When cubic LiAl₃ (space group #221) (0.2 at.% excess Al) is calculated with r2SCAN + transition-state theory with r2SCAN vibrations (remark: this method missed its lab check on diffusion in compounds; a lower path may exist), the Arrhenius activation energy of the Al net-transport diffusion coefficient (not the tracer one) at 300 °C is 1.71 eV, the log₁₀(D / cm² s⁻¹) for net Al transport at 100 °C (non-tracer) is -24.2, the log₁₀(D / cm² s⁻¹) for net Al transport at 300 °C (non-tracer) is -16.1, the log₁₀(D / cm² s⁻¹) for net Al transport at 400 °C (non-tracer) is -13.9, the frequency factor D0 for net Al transport (not the tracer value) is 0.09 cm²/s and the activation volume for net-transport (non-tracer) diffusion of Al is 0.95 atomic volumes.
When a Ga atom (neighbours O at 1.87, 1.91, 1.93 and 2.31 Å; H at 1.56 Å; nearest metal Ga at 2.97 Å; 1.56 Å from the defect) at interstitial H (charge -1; as H on metal; nearest metals Ga at 1.6 Å, In at 2.5 Å, In at 2.7 Å, Ga at 3.2 Å and Ga at 3.3 Å) in non-crystalline In–Ga–Zn oxide with [In]:[Ga]:[Zn] = 3:2:1 is calculated with r2SCAN ΔSCF (remark: not checked against measurements; a learned potential made the glass; usually not the lowest form at this charge; includes a lasting rearrangement of the glass; without the cell's charged background, about 0.2 eV higher per unit of positive charge), the Ga 2p core-level binding energy shift relative to the Ga average in the defect-free film is -0.20 eV.